Formula	Case	Functional	Remark	Share of the named motion in the band [%]
bare α-quartz SiO2(0001), closed by siloxane bridges	band of the rock of CH3 bonded to C (mixed with the N-C stretch of CH3 bonded to N; C-C stretch of CH3 bonded to C; the 2nd highest in wavenumber of 4 such; one mode per cell) at the reacting site after the step Hf(NEtMe)4 → Hf(NEtMe)3* + NEtMe*, supercell cross-section 1.4 nm²	r2SCAN+rVV10	the product may have lower forms	28
adsorbate-free (0001) surface of the α polymorph of Al<sub>2</sub>O<sub>3</sub>	band of the rock of CH3 bonded to N (mixed with the antisymmetric deformation of CH3 bonded to N; the highest in wavenumber of 3 such; one mode per cell) at the reacting site after the step SiMe3(NMe2) → SiMe3* + NMe2*, supercell cross-section 1.4 nm²	r2SCAN+rVV10	the product may have lower forms	66
H/Si(001)-(2×1) (fully covered apart from the reacting sites)	band of the Si-Si stretch of SiH3 bonded to Si (mixed with the motion of the slab's own bonds; one mode per cell) at the reacting site after the step Si2H6(g) → SiH3* + SiH3* (at neighbouring atoms of two dimers in one row (bare Si and bare Ge)), supercell cross-section 2.4 nm²	r2SCAN+rVV10	the product may have lower forms; less sure, as it couples to atoms that were held	73
(-111) facet of monoclinic HfO<sub>2</sub> hydroxylated to 2.3 terminal and 2.3 bridging OH sites per nm²	band of the skeletal bend at Hf bonded to seven O (mixed with the Hf-O stretch of O bonded to C and Hf; antisymmetric Hf-O stretch of O bonded to C and two Hf; one mode per cell) at the reacting site after the step O-H* + Hf(OMe)4 → O-Hf(OMe)3* + MeOH, supercell cross-section 1.3 nm²	r2SCAN+rVV10	the product may have lower forms; less sure, as it couples to atoms that were held	28
bare AlN(10-10)	band of the skeletal bend at Al bonded to four N (mixed with the antisymmetric Al-N stretch of N bonded to three Al and Si; skeletal bend at Si bonded to three C and N; the lower in wavenumber of 2 such; one mode per cell) at the reacting site after the step SiMe3(NMe2) → SiMe3* + NMe2*, 0.9 nm² cell	r2SCAN+rVV10	the product may have lower forms	25
β-Si<sub>3</sub>N<sub>4</sub>(0001) covered with NH<sub>2</sub> (6.0 nm⁻²) and NH (6.0 nm⁻²)	band of the rock of CH3 bonded to N (mixed with the antisymmetric deformation of CH3 bonded to N; the highest in wavenumber of 4 such; one mode per cell) at the reacting site after the step N-H* + SiMe3(NMe2) → N-SiMe2(NMe2)* + CH4, supercell cross-section 1.5 nm²	r2SCAN+rVV10	the product may have lower forms	59
pristine Ru(0001)	band of the bend of CH bonded to two C and Ru (mixed with the skeletal bend at CH bonded to two C and Ru; the 5th highest in wavenumber of 7 such; one mode per cell) at the reacting site after the step aniline → NHPh* + H* (aniline dissociates at a bond to H), supercell cross-section 1.0 nm²	r2SCAN+rVV10	the product may have lower forms	75